Computed values

ωB97X-D3(BJ) gives the product complex of the gas-phase protolysis Ta((CH3)3CN)(N(CH3)2)3 + CH3CH(CH3)OH → Ta(CH3CH(CH3)O)((CH3)3CN)(N(CH3)2)2 + HN(CH3)2 (singlet) a length of the Ta–N bond that is cleaved in the reaction of 2.41 angstrom, a bond order (Mayer) of the Ta–N bond broken on going from reactants to products of 0.33, a length of the H–O bond that is cleaved in the reaction of 2.55 angstrom, a bond order (Mayer) of the H–O bond broken on going from reactants to products of 0.00, a distance between the Ta and O atoms that become bonded in the reaction of 1.98 angstrom and a Mayer bond order (MBO) of the Ta–O bond created during the reaction of 0.91.